Computed values

In2GeSiO7 (Cm, no. 8)
functional: HSE06@PBE
computed smallest valence-to-conduction band gap at the same k-point: 4.267 eV

Na2Hf2O5 (P4/mmm)
functional: HSE06
computed smallest valence-to-conduction band gap at the same k-point: 3.992 eV

W2Mo2S5Se3 (P3m1)
functional: HSE06
computed smallest valence-to-conduction band gap at the same k-point: 1.291 eV

Pb2ZrSnO6 (P4/mmm, no. 123)
functional: LDA
computed smallest valence-to-conduction band gap at the same k-point: 2.412 eV

GeSi2N4 (R3m), at 4 GPa
functional: TPSS
computed smallest valence-to-conduction band gap at the same k-point: 2.807 eV

titanium dioxide (Fm-3m, no. 225), at the lattice parameters of HfO2
functional: PBE+U
computed smallest valence-to-conduction band gap at the same k-point: 1.835 eV
observed: unstrained TiO2 (anatase, I41/amd): smallest direct gap = 3.5 eV

InGaAlN3 (Cc, no. 9), biaxially strained by +1.2% in the (100) plane
functional: HSE06@PBE
computed smallest valence-to-conduction band gap at the same k-point: 2.707 eV

Ga4Te2SeS, atomically thin sheet, uniaxially strained by +2% along a shortest lattice vector
functional: GGA-PBEsol
computed smallest valence-to-conduction band gap at the same k-point: 1.483 eV

MgB2C2 (Pnnm, no. 58)
functional: GGA-PBE
computed smallest valence-to-conduction band gap at the same k-point: 1.812 eV

Pb3VPO8 (R3m, no. 160)
functional: LDA
computed smallest valence-to-conduction band gap at the same k-point: 3.124 eV

Al2B3N3P2 (Cm, no. 8), at 15 GPa
functional: HSE03
computed smallest valence-to-conduction band gap at the same k-point: 2.043 eV

InGa3Se3S (P3m1), at 3 GPa
functional: LDA+SOC
computed smallest valence-to-conduction band gap at the same k-point: 0.516 eV